Computed values

Compound & Symmetry & Functional & Magnetization M [μB per atom] \\
\hline
AuAl & P21/c & DFT (r2SCAN) & 0.0 \\
CdZnGaAsS2 & P3m1 & DFT (r2SCAN) & 0.0 \\
Ac$_{3}$SiS$_{2}$ & No. 51 & DFT (r2SCAN) & 0.0 \\
potassium copper platinum sulfide K$_{2}$Cu$_{2}$PtS$_{4}$ & No. 12 & DFT (r2SCAN) & 0.0 \\
copper titanium oxide Cu$_{2}$Ti$_{5}$O$_{12}$ & No. 14 & r²SCAN+U+rVV10 & 0.0 \\
lutetium zirconium sulfide Lu$_{2}$Zr$_{3}$S$_{9}$ & No. 166 & r²SCAN+rVV10 & 0.0 \\
LaY(BO$_{3}$)$_{2}$ & No. 1 & DFT (r2SCAN) & 0.0 \\
Yb-Cu-Zn compound Yb$_{6}$Cu$_{22}$Zn & No. 160 & DFT (r2SCAN) & 0.0 \\
Cu2WO4 & C2/c & DFT (r2SCAN) & 0.0 \\
manganese oxide Mn$_{5}$O$_{4}$ & No. 8 & DFT (r2SCAN) & 0.6 \\
KTa(PO4)2 & C2/m & DFT (r2SCAN) & 0.0 \\
NbS$_{2}$I$_{2}$ & No. 12 & r²SCAN+D4 & 0.0 \\
zinc-blende MnN & No. 216 & OFR2 & 0.0 \\
Ba$_{2}$Si$_{3}$O$_{8}$ & No. 14 & DFT (r2SCAN) & 0.0 \\
Pd6HgAl & Fm-3m & DFT (r2SCAN) & 0.0 \\
indium tungsten oxide In$_{2}$WO$_{4}$ & No. 139 & DFT (r2SCAN) & 0.0 \\